DFT results

Task: estimate the rev-vdW-DF2 result for ordered NbWSe2.5Te1.5 in P3m1, trigonal.
Answer: volume per atom 23.0 Å³/atom

Q: What does MACE-MPA-0 (machine-learned potential) give for Zr2TiN3 (zirconium titanium nitride) in P-3m1, trigonal (-0.5% isotropic strain within the (0001) plane)?
A: The volume per atom is 11.3 Å³/atom.